ωB97M-V//ωB97X-D3(BJ) run on gas-phase formation of Al(CH3S)(CH3)2 and H2 from AlH(CH3)2 and CH3SH by protonolysis (remark: this method missed its lab check on activation energies) finished: activation enthalpy at 298 K (from separated reactants, singlet path) = -4.1 kJ/mol
r2SCAN-D4//ωB97X-D3(BJ) run on protolysis of Rh(MeCp)(C6H8) with PH3 in the gas phase, yielding Rh(PH2)(C6H8) + MeCpH, MeCpH: 1-methylcyclopentadiene, chd: 1,3-cyclohexadiene (remark: the same calculation in ωB97M-V missed its lab check on activation energies; the saddle lies below the separated products) finished: activation enthalpy at 298 K (from separated reactants, singlet path) = 88.0 kJ/mol
PW6B95-D3(BJ)//ωB97X-D3(BJ) run on gas-phase abstraction Rh(MeCp)(chd) + F → Rh(cyclo[CH2CHCHCHCHCH])(MeCp) + HF, chd: 1,3-cyclohexadiene (remark: the same calculation in ωB97M-V missed its lab check on activation energies) finished: activation enthalpy at 298 K (from separated reactants, doublet path) = -162.8 kJ/mol
ωB97M-V//ωB97X-D3(BJ) run on gas-phase formation of Mo(CH3CH2O)Cl4 and HCl from MoCl5 and CH3CH2OH by protonolysis (remark: this method missed its lab check on activation energies) finished: activation enthalpy at 298 K (from separated reactants, doublet path) = -6.3 kJ/mol
r2SCAN-D4//ωB97X-D3(BJ) run on Nb(N(CH3)2)4(SiH3) + SiH3N(CH3)2 product channel of the gas-phase Nb(N(CH3)2)5 + Si2H6 reaction (remark: not checked against measurements) finished: activation enthalpy at 298 K (from separated reactants, singlet path) = 108.8 kJ/mol
PBE0-D3(BJ)//ωB97X-D3(BJ) run on gas-phase protolysis MoCp2Cl2 + HCl → MoCpCl3 + CpH (remark: the same calculation in ωB97M-V missed its lab check on activation energies; spin-contaminated; part of the path wasn't followed, so the barrier may be higher) finished: activation enthalpy at 298 K (from separated reactants, singlet path) = 113.7 kJ/mol
PW6B95-D3(BJ)//ωB97X-D3(BJ) run on gas-phase formation of TaCl2I3 and HI from TaClI4 and HCl by protonolysis (remark: the same calculation in ωB97M-V missed its lab check on activation energies) finished: activation enthalpy at 298 K (from separated reactants, singlet path) = 10.8 kJ/mol
PW6B95-D3(BJ)//ωB97X-D3(BJ) run on the gas-phase protolysis HfCl4 + PH3 → Hf(PH2)Cl3 + HCl (remark: the same calculation in ωB97M-V missed its lab check on activation energies) finished: activation enthalpy at 298 K (from separated reactants, singlet path) = 142.9 kJ/mol
r2SCAN-D4//ωB97X-D3(BJ) run on gas-phase metathesis reaction Sc(N(CH3)2)3 + Si2H6 ⟶ ScH(N(CH3)2)2 + CH3N(CH3)SiH2SiH3 (remark: not checked against measurements; the saddle lies below the separated products) finished: activation enthalpy at 298 K (from separated reactants, singlet path) = -24.3 kJ/mol
CCSD(T)//ωB97X-D3(BJ) run on the gas-phase protolysis AlHCl2 + H2 → AlH2Cl + HCl (remark: the same calculation in ωB97M-V missed its lab check on activation energies; the saddle lies below the separated products) finished: activation enthalpy at 298 K (from separated reactants, singlet path) = 144.7 kJ/mol
r2SCAN-D4//ωB97X-D3(BJ) run on gas-phase formation of SiHF2CH3 and CH4 from SiHF(CH3)2 and HF by protonolysis (remark: the same calculation in ωB97M-V missed its lab check on activation energies) finished: activation enthalpy at 298 K (from separated reactants, singlet path) = 102.8 kJ/mol
r2SCAN-D4//ωB97X-D3(BJ) run on gas-phase formation of GaCl2F and HF from GaClF2 and HCl by protonolysis (remark: the same calculation in ωB97M-V missed its lab check on activation energies; the saddle lies below the separated products) finished: activation enthalpy at 298 K (from separated reactants, singlet path) = -45.7 kJ/mol
PW6B95-D3(BJ)//ωB97X-D3(BJ) run on the gas-phase ligand exchange SiF4 + SiH2I2 → SiF3I + SiH2FI (remark: not checked against measurements) finished: activation enthalpy at 298 K (from separated reactants, singlet path) = 154.1 kJ/mol
ωB97M-V//ωB97X-D3(BJ) run on gas-phase formation of WO(OH)4 and HF from WO(OH)3F and H2O by protonolysis (remark: this method missed its lab check on activation energies; the saddle lies below the separated products) finished: activation enthalpy at 298 K (from separated reactants, singlet path) = 9.8 kJ/mol
PW6B95-D3(BJ)//ωB97X-D3(BJ) run on gas-phase formation of Ru(NH2)3F2 and HF from Ru(NH2)2F3 and NH3 by protonolysis (remark: the same calculation in ωB97M-V missed its lab check on activation energies) finished: activation enthalpy at 298 K (from separated reactants, doublet path) = 7.0 kJ/mol
ωB97M-V//ωB97X-D3(BJ) run on the gas-phase protolysis GeH2F2 + HF → GeHF3 + H2 (remark: this method missed its lab check on activation energies) finished: activation enthalpy at 298 K (from separated reactants, singlet path) = 133.6 kJ/mol
CCSD(T)//ωB97X-D3(BJ) run on bimolecular gas-phase insertion step SiCl2 + SiH(CH3)3 → CH3Si(CH3)2SiHCl2 (remark: the same calculation in ωB97M-V missed its lab check on activation energies) finished: activation enthalpy at 298 K (from separated reactants, singlet path) = 51.8 kJ/mol
PW6B95-D3(BJ)//ωB97X-D3(BJ) run on gas-phase formation of Mo(OH)2F4 and HF from Mo(OH)F5 and H2O by protonolysis (remark: the same calculation in ωB97M-V missed its lab check on activation energies) finished: activation enthalpy at 298 K (from separated reactants, singlet path) = 48.9 kJ/mol
PBE0-D3(BJ)//ωB97X-D3(BJ) run on gas-phase formation of Ta(OH)2Br3 and HBr from Ta(OH)Br4 and H2O by protonolysis (remark: the same calculation in ωB97M-V missed its lab check on activation energies) finished: activation enthalpy at 298 K (from separated reactants, singlet path) = 1.1 kJ/mol
r2SCAN-D4//ωB97X-D3(BJ) run on gas-phase exchange PtH(CH3)(cod) + BH3 = PtH2(cod) + BH2CH3, cod: 1,5-cyclooctadiene (remark: not checked against measurements) finished: activation enthalpy at 298 K (from separated reactants, singlet path) = -27.2 kJ/mol
ωB97M-V//ωB97X-D3(BJ) run on gas-phase oxidative addition Rh(C2H4)Cp + HF → RhH(C2H4)CpF (remark: this method missed its lab check on activation energies) finished: activation enthalpy at 298 K (from separated reactants, singlet path) = 21.4 kJ/mol
PW6B95-D3(BJ)//ωB97X-D3(BJ) run on gas-phase formation of GeF4 and HCl from GeClF3 and HF by protonolysis (remark: the same calculation in ωB97M-V missed its lab check on activation energies) finished: activation enthalpy at 298 K (from separated reactants, singlet path) = 90.4 kJ/mol
PW6B95-D3(BJ)//ωB97X-D3(BJ) run on the gas-phase abstraction Sn(CH3)4 + CF3 → Sn(CH2)(CH3)3 + CHF3 (remark: the same calculation in ωB97M-V missed its lab check on activation energies) finished: activation enthalpy at 298 K (from separated reactants, doublet path) = 31.1 kJ/mol
r2SCAN-D4//ωB97X-D3(BJ) run on the gas-phase abstraction Ru(acac)3 + CH3 → Ru(CH3C(O)CHC(CH2)O)(acac)2 + CH4, acac: acetylacetonate (remark: the same calculation in ωB97M-V missed its lab check on activation energies) finished: activation enthalpy at 298 K (from separated reactants, triplet path) = 15.6 kJ/mol
CCSD(T)//ωB97X-D3(BJ) run on exchange reaction RuOF4(g) + SiH2I2(g) → RuOF3I(g) + SiH2FI(g) (remark: not checked against measurements; its basis overbinds saddles with such heavy atoms, so the barrier is probably too low) finished: activation enthalpy at 298 K (from separated reactants, singlet path) = 9.8 kJ/mol
PBE0-D3(BJ)//ωB97X-D3(BJ) run on gas-phase oxidative addition Mo(EtCp)2 + Si2H6 → Mo(EtCp)2(SiH3)2 (remark: the same calculation in ωB97M-V missed its lab check on activation energies) finished: activation enthalpy at 298 K (from separated reactants, triplet path) = 30.3 kJ/mol
PW6B95-D3(BJ)//ωB97X-D3(BJ) run on exchange reaction SiH(CH3)3(g) + SiH4(g) → SiH2(CH3)2(g) + SiH3CH3(g) (remark: not checked against measurements) finished: activation enthalpy at 298 K (from separated reactants, singlet path) = 275.3 kJ/mol
r2SCAN-D4//ωB97X-D3(BJ) run on the gas-phase oxidative addition Ir(hfac)(CO)2 + N2H4 → Ir(hfac)(NH2)2(CO)2, hfac: hexafluoroacetylacetonate (remark: the same calculation in ωB97M-V missed its lab check on activation energies; spin-contaminated) finished: activation enthalpy at 298 K (from separated reactants, singlet path) = 135.9 kJ/mol
PBE0-D3(BJ)//ωB97X-D3(BJ) run on gas-phase ligand exchange WH2Cp2 + Al(N(CH3)2)3 → WH(N(CH3)2)Cp2 + AlH(N(CH3)2)2 (remark: not checked against measurements; the saddle lies below the separated products) finished: activation enthalpy at 298 K (from separated reactants, singlet path) = 100.9 kJ/mol
ωB97M-V//ωB97X-D3(BJ) run on gas-phase protolysis Pt(CH3)3Cp + N2H4 → Pt(NH2NH)(CH3)3 + CpH (remark: this method missed its lab check on activation energies; the saddle lies below the separated products) finished: activation enthalpy at 298 K (from separated reactants, singlet path) = 93.1 kJ/mol
ωB97M-V//ωB97X-D3(BJ) run on gas-phase formation of Ta(CH3)3F2 and HCl from Ta(CH3)3ClF and HF by protonolysis (remark: this method missed its lab check on activation energies) finished: activation enthalpy at 298 K (from separated reactants, singlet path) = 16.0 kJ/mol
ωB97M-V//ωB97X-D3(BJ) run on gas-phase reaction Mo(cyclo[CH2CHCHCHCHCHCH])(CO)2 + Si(OH)(NH2)3 → MoH(cyclo[CH2CHCHCHCHCHCH])(OSi(NH2)3)(CO)2, second reactant: a molecular model of a silanol on nitride; surface modeled: silicon nitride (remark: not checked against measurements) finished: activation enthalpy at 298 K (from separated reactants, singlet path) = 7.0 kJ/mol